Simulation summary

With LDA, we obtain for NbV5 in Cmmm (-1.5% biaxial strain in the (001) plane) a density of states within about 0.2 eV of the Fermi level of 1.711 states/eV per atom.